DFT results

Formula, Functional, Remark, Static relative permittivity
amorphous Ta2O5-Ga2O3-HfO2 (molar ratio 52.7:25.9:21.4), r2SCAN, a learned potential made the glass, 15.912
amorphous TiO2-Ga2O3-La2O3-HfO2 (molar ratio 74.3:7.4:6.9:11.4), r2SCAN, a learned potential made the glass, 29.139
amorphous Si86Ti14 oxide, r2SCAN, a learned potential made the glass, 4.559
amorphous ZnO-Ga2O3-SnO2 (molar ratio 51.2:16.3:32.6), r2SCAN, a learned potential made the glass, 13.937